Simulation summary

1. CaO6SnSrTi (space group I-4), -1.5% biaxial (100) strain at constant perpendicular cell length: DFT (PBE) E(ε) − E(0) 7.560 meV atom⁻¹, mean in-plane stress (negative in compression) -6.305 GPa
2. Ga2SeTe (space group P-3m1), under uniaxial strain of +1.5% in the [1-100] direction: PBE+D3(BJ) E(ε) − E(0) 1.280 meV atom⁻¹, axial stress under uniaxial loading (tensile positive) 1.077 GPa
3. delta′-Ti2N (space group I41/amd), +3% biaxial strain in the (001) plane: DFT (LDA) (remark: doubtful: it includes the strain energy of another functional's geometry) E(ε) − E(0) 44.70 meV atom⁻¹
4. S3SeSn2 (space group P3m1), +3% biaxial (11-20) strain at constant perpendicular cell length: PBE+D3(BJ) E(ε) − E(0) 10.34 meV atom⁻¹, mean in-plane stress (negative in compression) 2.202 GPa
5. GeO8Si3 (space group C2/m), under biaxial strain of +1% in the (001) plane: PET-OMat-S (machine-learned potential) E(ε) − E(0) 2.649 meV atom⁻¹, mean in-plane stress (negative in compression) 5.035 GPa
6. GeN8Si5 (space group I-4), +4.5% biaxial (100) strain at constant perpendicular cell length: PET-OMat-S (machine-learned potential) E(ε) − E(0) 62.77 meV atom⁻¹, mean in-plane stress (negative in compression) 20.31 GPa
7. Ge2Sc2Te5 (space group P-3m1), under uniaxial strain of +0.75% in the [0001] direction: rev-vdW-DF2 E(ε) − E(0) 0.189 meV atom⁻¹, axial stress under uniaxial loading (tensile positive) 0.319 GPa
8. WMo2 (space group P-3m1), +2.4% biaxial strain in the (0001) plane: EAM (force field) E(ε) − E(0) 26.92 meV atom⁻¹, mean in-plane stress (negative in compression) 11.26 GPa
9. Br2Hg (space group P4_2/nmc), under biaxial strain of -1% in the (001) plane: PET-MAD-S 1.6+D3(BJ) (machine-learned potential) E(ε) − E(0) 0.488 meV atom⁻¹, mean in-plane stress (negative in compression) -0.230 GPa
10. AsNb2P (space group Pc), +1.5% axial strain along [001] at fixed cross-section: DFT (PBEsol) E(ε) − E(0) 3.251 meV atom⁻¹, axial stress under uniaxial loading (tensile positive) 4.164 GPa
11. Sn2GeSiO8 (space group C2), -1.5% biaxial strain in the (001) plane: MACE-MPA-0+D3(BJ) (machine-learned potential) E(ε) − E(0) 0.458 meV atom⁻¹, mean in-plane stress (negative in compression) -0.297 GPa
12. Cr2Mn4VW (space group R-3m), under biaxial strain of +1.5% in the (0001) plane: PET-OMAD-S (machine-learned potential) E(ε) − E(0) 4.619 meV atom⁻¹, mean in-plane stress (negative in compression) 4.307 GPa
13. B1 PbTe, under uniaxial strain of -1.2% in the [001] direction: DFT (PBEsol) E(ε) − E(0) 2.041 meV atom⁻¹, axial stress under uniaxial loading (tensile positive) -1.645 GPa
14. Al4AsSb3 (space group R3m), under biaxial strain of +3% in the (0001) plane: PET-OMat-S+D3(BJ) (machine-learned potential) E(ε) − E(0) 17.80 meV atom⁻¹, mean in-plane stress (negative in compression) 3.291 GPa
15. InGa3TeSe3 (space group P3m1), +1.5% biaxial strain in the (0001) plane, other dimensions held: PBE+D3(BJ) E(ε) − E(0) 3.411 meV atom⁻¹, mean in-plane stress (negative in compression) 1.388 GPa
16. HfVSe2Te2, sheet, +2% uniaxial strain along a shortest lattice vector, other dimensions held: PET-OMat-S (machine-learned potential) E(ε) − E(0) 2.323 meV atom⁻¹, uniaxial stress as force per unit width (positive for tension) 0.919 N/m
17. Sb2Se5Sn2 (space group Cm), under uniaxial strain of -3% in the [100] direction: SevenNet-0 (machine-learned potential) E(ε) − E(0) 2.861 meV atom⁻¹, axial stress under uniaxial loading (tensile positive) -1.041 GPa
18. HfZr5N6 (space group C2/m), +3% shear strain between [010] and [001]: MACE-MPA-0 (machine-learned potential) E(ε) − E(0) 4.367 meV atom⁻¹, τ 3.853 GPa
19. O6Pb2SbV (space group Amm2), under biaxial strain of +2.25% in the (100) plane: PET-MAD-S 1.6 (machine-learned potential) E(ε) − E(0) 3.599 meV atom⁻¹, mean in-plane stress (negative in compression) 1.428 GPa
20. WMo3S8 (space group P-6m2), +1% biaxial strain in the (0001) plane: GFN1-xTB (tight binding) (remark: doubtful: it relaxed to a cell whose proportions differ from the given one's by over 8%) E(ε) − E(0) 2.174 meV atom⁻¹, mean in-plane stress (negative in compression) 1.949 GPa
21. HgZn7Te8 (space group Pm), +3% biaxial strain in the (010) plane: DFT (r2SCAN) (remark: doubtful) E(ε) − E(0) 14.57 meV atom⁻¹
22. GeN2OTi (space group Cc), +1.5% shear deformation between [001] and [100]: CHGNet 0.3.0+D3(BJ) (machine-learned potential) E(ε) − E(0) 0.166 meV atom⁻¹, τ 0.219 GPa
23. Bi4Sb2Te9 (space group C2/m), under uniaxial strain of -1.5% in the [010] direction: PBE+D3(BJ) E(ε) − E(0) 1.162 meV atom⁻¹, axial stress under uniaxial loading (tensile positive) -0.756 GPa
24. O3W (space group P-42_1m), +1.5% axial strain along [110] at fixed cross-section: MACE-MPA-0 (machine-learned potential) E(ε) − E(0) 2.321 meV atom⁻¹, axial stress under uniaxial loading (tensile positive) 3.380 GPa